First-principles data

Sr10As4O3 [I4/mmm]; r2SCAN+rVV10; ħω_p: 2.41 eV; rms band velocity at the Fermi level: 3.88 ×10⁵ m/s; ρ·λ: 34.8 ×10⁻¹⁶ Ω m²; lowest plasma frequency ωp: 1.25 eV; ωp,max: 2.82 eV; figure of merit ρλ along the optimal transport axis: 25.7 ×10⁻¹⁶ Ω m²